Computed values

Mo₂WNbGe₈ [Pmmm, no. 47], -1% axial strain in the [100] direction by PBEsol → a 3.278 angstrom, unit-cell parameter b 6.663 angstrom, lattice constant c 8.272 angstrom, density ρ 9.646 g/cc, average nearest-neighbor distance 2.683 angstrom, minimum first-shell distance around Mo 2.685 angstrom